Computed values

HfN (P63/mmc), (10-10) surface, 10.8 Å film by DFT (PBEsol) -> average DOS within approximately ±0.2 eV of the Fermi level 0.377 states/eV per atom
Sc2AsSe (R-3m), (11-20) surface, 3.8 Å film by HISS -> average DOS within approximately ±0.2 eV of the Fermi level 0.563 states/eV per atom
Mg<sub>4</sub>La<sub>2</sub>NiAu(010) surface (No. 38), film 11.0 angstroms in thickness by HSE06 hybrid DFT -> average DOS within approximately ±0.2 eV of the Fermi level 0.554 states/eV per atom
Nb3Pd, (010) film, about 9 Å thick ({110} on the underlying cubic axes) by HSE06 hybrid DFT -> average DOS within approximately ±0.2 eV of the Fermi level 0.819 states/eV per atom
MoP, (110) film, about 8 Å thick, with As for the outermost P by HSE12 -> average DOS within approximately ±0.2 eV of the Fermi level 0.476 states/eV per atom
MgGa<sub>2</sub>(0001) surface (No. 194), film 6.8 angstroms in thickness by DFT (PBEsol) (remark: doubtful: the cells may differ in a second way, such as a distortion that only some of them made, so their differences needn't come from the stated change) -> average DOS within approximately ±0.2 eV of the Fermi level 0.384 states/eV per atom
BaHfP<sub>2</sub>(11-20) surface (No. 166), film 9.7 angstroms in thickness by r2SCAN meta-GGA -> average DOS within approximately ±0.2 eV of the Fermi level 0.140 states/eV per atom
Fe<sub>2</sub>PtPdNi<sub>2</sub>(110) surface (No. 123), film 5.6 angstroms in thickness by r2SCAN+rVV10 -> average DOS within approximately ±0.2 eV of the Fermi level 0.835 states/eV per atom, maximum local spin moment 3.346 μ_B
K<sub>2</sub>N<sub>2</sub>F(010) surface (No. 12), film 5.7 angstroms in thickness by DFT (PBEsol) -> average DOS within approximately ±0.2 eV of the Fermi level 0.484 states/eV per atom
CaAg<sub>3</sub>Ga<sub>3</sub>(010) surface (No. 11), film 8.7 angstroms in thickness by HSE06 hybrid DFT (remark: doubtful) -> average DOS within approximately ±0.2 eV of the Fermi level 0.346 states/eV per atom
U<sub>2</sub>Ru<sub>2</sub>Sn(100) surface (No. 127), film 3.7 angstroms in thickness by r2SCAN+SOC -> average DOS within approximately ±0.2 eV of the Fermi level 2.800 states/eV per atom
Ti<sub>2</sub>MoAl(110) surface (No. 123), film 9.1 angstroms in thickness by r2SCAN+SOC -> average DOS within approximately ±0.2 eV of the Fermi level 0.994 states/eV per atom
BaPd<sub>2</sub>Ga(10-10) surface (No. 166), film 7.6 angstroms in thickness by HSE06 hybrid DFT (remark: doubtful) -> average DOS within approximately ±0.2 eV of the Fermi level 0.513 states/eV per atom
Mn2ZnC (P63/mmc), (10-10) surface, 4.9 Å film by HSE06 hybrid DFT -> average DOS within approximately ±0.2 eV of the Fermi level 0.336 states/eV per atom, maximum local spin moment 3.536 μ_B
PtTa2Se6 (C2/m), sheet, 2 layers by HISS -> average DOS within approximately ±0.2 eV of the Fermi level 0.119 states/eV per atom
Y<sub>2</sub>Rh<sub>2</sub>Zn(010) surface (No. 15), film 8.0 angstroms in thickness by r2SCAN meta-GGA -> average DOS within approximately ±0.2 eV of the Fermi level 0.554 states/eV per atom